{"formula": "a rearranged form of fluorinated rutile TiO2(110), with terminal F and bridging F, after adsorbing 5.2 HF per nm²", "case": "1.15 nm² cell", "xc": "r2SCAN+rVV10", "remark": "a rebuilt layer, which a real surface needn't reach; from a provisional projection; sensitive to the slab's thickness", "mean ICOHP of the intact back bonds to F, O before the modification (lifted surface Ti bonded to 2 F of the added atoms) [eV]": -3.02, "mean ICOHP of the intact back bonds to F, O after the modification (lifted surface Ti bonded to 2 F of the added atoms) [eV]": -3.56}
{"formula": "gas-phase dissociative ionization e⁻ + ZnMeI → ZnMe + I⁺ + 2 e⁻", "xc": "r2SCAN-D4//ωB97X-D3(BJ)", "remark": "not checked against measurements", "thermochemical reaction threshold ΔE(0 K) [eV]": 13.84}
{"formula": "gas-phase reaction Y(OiPr)3 → Y(OH)(OiPr)2 + propene", "xc": "PBE0-D3(BJ)", "magnitude of the imaginary frequency at the transition state [cm⁻¹]": 1656, "breaking C-H bond length in the transition state [Å]": 1.539, "breaking O-C bond length in the transition state [Å]": 1.711, "dTS(O-H), forming bond [Å]": 1.144}
{"formula": "free-standing (112) slab of tetragonal (P42/nmc) Hf₀.₅Zr₀.₅O₂ with 10 cation layers", "case": "indices defined for lattice constants 3.6, 3.6, 5.2 Å, hafnium and zirconium occupying alternate planes, nothing adsorbed", "xc": "one-shot HSE06 on r2SCAN+rVV10 orbitals and geometries", "remark": "not checked against measurements; it may have no barrier to the lower form; only metastable; the k-mesh can miss a band edge", "electron affinity (EA) based on the bulk conduction band edge, averaged over the top and bottom surfaces [eV]": 1.88}
{"formula": "α-cristobalite SiO2(101) with 4.9 single silanols per nm²", "case": "band of the torsion of OH bonded to Si (one mode per cell) at the reacting site after the step O-H* + SiMe2(NMe2)2 → O-SiMe2(NMe2)* + HNMe2, 1.6 nm² cell", "xc": "r2SCAN+rVV10", "remark": "the product may have lower forms", "contribution of the assigned motion to the band [%]": 76}
{"formula": "amorphous InGaZnO4", "case": "H atom (neighbours Zn at 1.80 Å (which has 3 O), Ga at 1.83 Å (4 O), In at 2.27 Å (5 O); nearest O at 2.53 and 2.53 Å) at an O vacancy holding one H (charge +1; as H on metal; the missing O was bonded to 1 In, 1 Ga and 1 Zn; nearest metals Zn at 1.9 Å, Ga at 2.0 Å, In at 2.2 Å, Ga at 2.6 Å and Ga at 2.9 Å)", "xc": "HSE06 on r2SCAN geometries", "remark": "such values missed their lab check, which had only other elements; a learned potential made the glass", "²H quadrupole coupling constant C_Q [MHz]": 0.043, "electric-field-gradient (EFG) asymmetry η": 0.70}
{"formula": "reaction Ru(EtCp)(dmpd)* + O* → Ru(dmpd)* + cyclo[C(CH2CH3)(O)CHCHCHCH]* on Ru(0001) precovered with 5.0 O per nm²", "case": "1.59 nm² cell, dmpd: 2,4-dimethylpentadienyl", "xc": "rev-vdW-DF2", "remark": "this method missed its lab check on clean surfaces' barriers; a lower path, on which other bonds change too, may exist; DFT didn't follow the whole path; the clean surface's cell may differ in width; the clean surface's value is doubtful; it binds differently on the clean surface", "ETS(covered) − ETS(clean), both relative to the gas phase [eV]": 0.05}
{"formula": "bare Cu(111) versus amorphous Si3N4 with 4.3 NH2 and 4.3 NH per nm²", "case": "initial uptake of HfCl4 after the inhibitor pivalic acid (100 Pa; a layer with a one-molecule gap in each cell wherever it stays), precursor at 10 Pa", "xc": "transition-state theory on r2SCAN+rVV10 (no better than guessing on published processes)", "remark": "this method missed its lab check on sticking probabilities; first steps on ideal surfaces, not a film's selectivity; one patch of a glass that a learned potential made; the slab has a lower form; this approach missed its lab check on selectivity; uptake on Cu(111) is rough; uptake on Si3N4 is rough", "log10 of the ratio of the uptake rate on Cu(111) to that on Si₃N₄ at 250 °C": 10.4, "log10 of the ratio of the uptake rate on Cu(111) to that on Si₃N₄ at 350 °C": 9.6}
{"formula": "amorphous 2:1:3 indium-gallium-zinc oxide", "case": "O atom (bonded to 2 In and 2 Zn; 3.65 Å from the defect) at an O vacancy (charge +2; the missing O was bonded to 1 In, 1 Ga and 2 Zn; nearest metals Zn at 2.1 Å, Zn at 2.1 Å, In at 2.4 Å, Ga at 2.6 Å and In at 3.0 Å)", "xc": "r2SCAN", "remark": "such values missed their lab check; a learned potential made the glass", "nuclear quadrupole coupling constant C_Q of ¹⁷O [MHz]": -3.35, "electric-field-gradient (EFG) asymmetry η": 0.47}
{"formula": "Hf(NMe2)4 adsorbed on bare AlN(10-10)", "case": "coverage 0.59 × 10¹⁴ cm⁻², molecular state", "xc": "rev-vdW-DF2//r2SCAN+rVV10", "remark": "not checked against measurements; partly dissociated, with a bond stretched by over 18%", "binding energy to the surface (negative if bound) [eV]": -5.17}
{"formula": "HBr-mediated Ga–Sb bond scission in the GaSb model cluster Ga(OH)₂(H₂O)-SbH₂ in water", "case": "3 additional explicit water molecules, 1 M preassociated etchant, direct pathway without adduct formation", "xc": "B3LYP-D4/C-PCM", "remark": "this method missed its lab check; a lower path may exist; the metal has fewer neighbors than in many solids, so may react far more easily than its film; the metal may hold too few waters; ωB97M-V's barriers on metals are below measured ones", "Gibbs free energy increase at 25 °C between the two points that define the ωB97M-V barrier [kJ/mol]": 81.7}
{"formula": "V_O near the a-Al₂O₃/a-In₃GaZn₂O₈ interface", "case": "d = 0.4 Å from interface 2 into a-Al₂O₃, first shell 2 Al / 2 Zn", "xc": "r2SCAN", "remark": "one site in one model; a lower structure may be missing; the same calculation in HSE06 missed its lab check", "U_eff = E(q+1) + E(q−1) − 2E(q) at q = +1 [eV]": -2.03}